Calculated properties

| Compound | Symmetry | System | Method | Remark | Result |
|---|---|---|---|---|---|
| amorphous SiO_x (x = 1.5) in a supercell of composition Si<sub>44</sub>O<sub>66</sub> | - | over 5 supercells of 110 atoms each | r²SCAN+rVV10 | the glass is a bond-switching model | density 2.21 g/cm³ |
| bulk solid Co<sub>2</sub>(CO)<sub>8</sub> | - | molecular solid, space group: P21/m, formula units per primitive cell: 4 | rev-vdW-DF2 | - | density 2.077 g/cm³; lattice constant along the unique axis 15.428 Å; lowest optical phonon wavenumber at Γ 20 cm-1 |
| (Mg, Ta)-codoped w-AlN with Mg on 8.33% and Ta on 4.17% of cation sites | - | 0 GPa, Al<sub>42</sub>Mg<sub>4</sub>Ta<sub>2</sub>N<sub>48</sub> quasirandom supercell, single configuration | r²SCAN+rVV10 | - | density 3.668 g/cm³; effective polar phonon frequency (perpendicular to c) 656 cm-1; effective polar phonon frequency (along c) 591 cm-1 |
| Ca-doped m-HfO<sub>2</sub> (P21/c), 3.12 cat% Ca, with 1.56% compensating O vacancies | - | epitaxial constraint: polar phase (001), biaxial strain 0%, orientation of lowest energy for this phase, 1 SQS, Hf<sub>31</sub>CaO<sub>63</sub> | r²SCAN+rVV10 | - | density 9.994 g/cm³; effective polar phonon frequency 345 cm-1 |
| Ta<sub>2</sub>N (tantalum heminitride) | P-3m1 | randomly distributed N vacancies, 12.1 defects per 100 lattice sites, i.e. 36% of the N sublattice | GGA-PBEsol | a cell changed shape, which a film might not allow | density 16.1 g/cm³; volume change from the perfect crystal with as many sites (uncertain by 0.5 points or more) -3.2 % |
| wz-AlN with a cation-site In concentration of 33.3% | - | film orientation (0001), -2% biaxial strain, Al<sub>32</sub>In<sub>16</sub>N<sub>48</sub> simulation cell, one quasi-random structure | r²SCAN+rVV10 | - | density 5.048 g/cm³; effective polar phonon frequency (perpendicular to c) 612 cm-1; effective polar phonon frequency (along c) 575 cm-1 |
| yttrium- and gadolinium-doped Pca2_1 ZrO<sub>2</sub> with the two dopants on 6.25% and 6.25% of the cation sites respectively and 3.12% of the O sites vacant for charge compensation | - | 0 GPa, Zr<sub>28</sub>Y<sub>2</sub>Gd<sub>2</sub>O<sub>62</sub> quasirandom supercell, single configuration | r²SCAN+rVV10 | a more distorted form of the stress-free polar phase is lower | density 6.017 g/cm³; effective polar phonon frequency 283 cm-1 |
| t-phase ZrO<sub>2</sub> (space group P42/nmc) with 6.25 cation% Si | - | epitaxial constraint: polar phase (111), biaxial strain -2%, orientation of lowest energy for this phase, 1 SQS, Zr<sub>30</sub>Si<sub>2</sub>O<sub>64</sub> | r²SCAN+rVV10 | - | density 5.933 g/cm³; effective polar phonon frequency 163 cm-1 |
| wz-Ga<sub>0.75</sub>Sc<sub>0.25</sub>N with a cation-site Gd concentration of 12.5% | - | 0 GPa, Ga<sub>30</sub>Sc<sub>12</sub>Gd<sub>6</sub>N<sub>48</sub> quasirandom supercell, single configuration | r²SCAN+rVV10 | - | density 5.751 g/cm³; effective polar phonon frequency (perpendicular to c) 509 cm-1; effective polar phonon frequency (along c) 419 cm-1 |
| polar orthorhombic (Pca21) Hf0.5Zr0.5O2 with Gd on 12.5% of the cation sites and Ta on 12.5% of the cation sites | - | stress-free, one quasi-random Hf12Zr12Gd4Ta4O64 cell | r²SCAN+rVV10 | - | density 8.556 g/cm³; effective polar phonon frequency 292 cm-1 |
| wurtzite AlN with Mg on 25% of the cation sites and Mo on 8.33% of the cation sites | - | stress-free, one quasi-random Al32Mg12Mo4N48 cell | r²SCAN+rVV10 | - | density 3.417 g/cm³ |
| solid Ga(PEt3)Cl3 | - | molecular solid, space group: P21/c, formula units per primitive cell: 4 | rev-vdW-DF2 | - | density 1.602 g/cm³; lattice constant along the unique axis 12.714 Å |
| (Ca, Zr)-codoped w-AlN with Ca on 8.33% and Zr on 8.33% of cation sites | - | 0 GPa, Al<sub>40</sub>Ca<sub>4</sub>Zr<sub>4</sub>N<sub>48</sub> quasirandom supercell, single configuration | r²SCAN+rVV10 | - | density 3.505 g/cm³; effective polar phonon frequency (perpendicular to c) 611 cm-1; effective polar phonon frequency (along c) 534 cm-1 |
| solid Zn(C13H30N3S)2 (C13H30N3S has SMILES CC(C)(C)N=S(C)(=NC(C)(C)C)[N-]C(C)(C)C) | - | molecular crystal, space group C2/c, 2 formula units per primitive cell, an ordered model of a disordered crystal | rev-vdW-DF2 | - | density 1.217 g/cm³; lattice constant along the unique axis 8.728 Å |
| MoSi2 | I4/mmm | randomly placed interstitial N atoms, 3.2 per 100 lattice sites | GGA-PBEsol | - | density 6.26 g/cm³; volume change from the perfect crystal with as many sites (uncertain by 0.5 points or more) 2.2 % |
| wz-AlN with a cation-site In concentration of 33.3% | - | 0 GPa, Al<sub>32</sub>In<sub>16</sub>N<sub>48</sub> quasirandom supercell, single configuration | r²SCAN+rVV10 | - | density 4.907 g/cm³; effective polar phonon frequency (perpendicular to c) 586 cm-1; effective polar phonon frequency (along c) 548 cm-1 |